{"formula": "Au3Al2GaSe6", "sg": "C2/m, no. 12", "xc": "DFT (r2SCAN)", "remark": "doubtful: the cells may differ in a second way, such as a distortion that only some of them made, so their differences needn't come from the stated change", "energy of mixing ΔE_mix (reference states: AuAlSe2 and AuGaSe2, both in space group R-3m) [meV per atom]": 0.852}
{"formula": "Au3AlGa2Se6", "sg": "C2/m, no. 12", "xc": "hybrid DFT (HSE06)", "remark": "doubtful: it includes the strain energy of another functional's geometry", "energy of mixing ΔE_mix (reference states: AuAlSe2 and AuGaSe2, both in space group R-3m) [meV per atom]": 1.254}